[HSE06 on r²SCAN geometries] am-In2O3, O atom (bonded to 4 In; 3.37 Å from the defect) at an O vacancy (charge +2; the missing O was bonded to 3 In; nearest metals In at 2.2 Å, In at 2.4 Å, In at 2.6 Å, In at 3.2 Å and In at 3.6 Å) (remark: such values missed their lab check; a learned potential made the glass): quadrupole coupling C_Q of ¹⁷O = -1.73 MHz
[r²SCAN] melt-quenched amorphous InGaZnO4 (quench rate 270 K/ps), O atom (bonded to 1 In and 3 Ga; to 1 In and 2 Ga without the defect; 2.51 Å from the defect) at interstitial H (charge -1; as H on metal; nearest metals Ga at 1.7 Å, Zn at 1.8 Å, Zn at 2.6 Å, In at 3.0 Å and Ga at 3.1 Å) (remark: such values missed their lab check; a learned potential made the glass; usually not the lowest form at this charge): quadrupole coupling C_Q of ¹⁷O = -2.25 MHz, field-gradient asymmetry η = 0.88
[HSE06 on r²SCAN geometries] a-In–Ga–Zn–O with cation ratio In:Ga:Zn = 1:3:6, O atom (bonded to 1 Ga and 3 Zn; 3.06 Å from the defect) at interstitial H (charge -1; as a hydroxyl; nearest metals Zn at 2.5 Å, Ga at 2.5 Å, In at 2.6 Å, Zn at 2.6 Å and Zn at 2.9 Å) (remark: such values missed their lab check; a learned potential made the glass; metals trap two of the electrons, and in HSE06 such forms are almost never as stable as charge +1; includes a lasting rearrangement of the glass; the sign means little, as η is near 1): quadrupole coupling C_Q of ¹⁷O = -2.41 MHz
[HSE06 on r²SCAN geometries] amorphous In-Ga-Zn oxide (In:Ga:Zn = 5:1:6), O atom (bonded to 2 In and 2 Zn; 3.06 Å from the defect) at interstitial H (charge -1; as a hydroxyl; nearest metals Zn at 2.5 Å, In at 2.6 Å, In at 2.6 Å, Ga at 2.7 Å and Zn at 2.9 Å) (remark: such values missed their lab check; a learned potential made the glass; it may ionize in a larger cell; metals trap two of the electrons, and in HSE06 such forms are almost never as stable as charge +1): quadrupole coupling C_Q of ¹⁷O = 4.08 MHz